r²SCAN gives FePdAu (Cmcm, No. 63) a Fe 3d projected DOS at the Fermi level (states/eV per Fe atom) of 1.10, a Pd 4d projected DOS at the Fermi level (states/eV per Pd atom) of 0.30 and an Au 5d projected DOS at the Fermi level (states/eV per Au atom) of 0.16.
r²SCAN predicts that InSn$_3$ (I4/mmm, No. 139) has a real part of the relative permittivity at 633 nm of -36 and an ε$_2$ at 633 nm of 36.
r²SCAN predicts that YCo$_2$Ni (R$\bar{3}$m, No. 166) has a relative change in magnetic moment per unit volumetric strain, (dM/M)/(dV/V) of 0.98 and a bulk modulus B of 129 GPa.
r²SCAN gives LiAcIrO$_5$ (C2/c, No. 15) a magnetization M of 0.00 Bohr magnetons per atom.
r2SCAN shifted to the HSE06 gap gives RbHg(OCN)$_3$ (Pnma, No. 62) a n (E ∥ a, λ = 589 nm) of 1.72, a real part of the refractive index for E ∥ b at 589 nm of 1.51 and an index of refraction along c at a wavelength of 589 nm of 1.83.
r2SCAN+rVV10 predicts that Ag$_3$ZrCl$_7$ (Cm, No. 8) has an energy offset between the first and second valence bands of 0.37 eV.
r2SCAN+U predicts that FePaAsO$_5$ (C2/c, No. 15) has an average Bader charge of Fe of 1.43 e, an average Bader charge of Pa of 3.01 e, an average Bader charge of As of 1.77 e and an average Bader charge of O of -1.24 e.
r2SCAN+rVV10 predicts that La$_5$GeTe$_4$ (I4/m, No. 87) has a real part of the relative permittivity at 633 nm of 3.9 and an ε$_2$ at 633 nm of 5.9.
r2SCAN+rVV10 shifted to the HSE06 gap predicts that C$_{17}$H$_{15}$N$_5$O$_2$ (P1, No. 1) has a real part of the refractive index at 589 nm with the electric field 50° off the a axis of 1.68, a real part of the refractive index at 589 nm with the electric field 41° off the a axis of 2.00 and a refractive index at 589 nm in a direction 38° from the b axis of 2.22.
r2SCAN shifted to the HSE06 gap gives KBaYSi2O7 (P21/c) a direct optical absorption onset E$_{onset}$ at 1 μm⁻¹ of 7.22 eV, a calculated absorption edge offset above E$_g$ of 0.73 eV, a direct optical absorption onset E$_{onset}$ at 10 μm⁻¹ of 7.65 eV, a direct optical absorption coefficient α at λ = 589 nm of 0.00 per μm and a theoretical maximum power conversion efficiency of a 0.5 μm thick solar cell from direct absorption of 0.0 %.
r2SCAN+rVV10 gives TaNbCS2 (P3m1) a reflectivity (450 nm) of 37 %, a reflectivity (550 nm) of 31 %, a reflectivity (633 nm) of 25 % and a reflectivity (650 nm) of 26 %.
r²SCAN gives Y$_5$Se$_2$S$_5$ (C2/m, No. 12) a 4d-projected electron count per Y site in the occupied bands of 1.8, a 4p-projected electron count per Se site in the occupied bands of 4.7, a Se 4p-band center vs. E$_F$ (occupied states) of -3.72 eV, a 3p-projected electron count per S site in the occupied bands of 4.8 and a S 3p-band center vs. E$_F$ (occupied states) of -4.49 eV.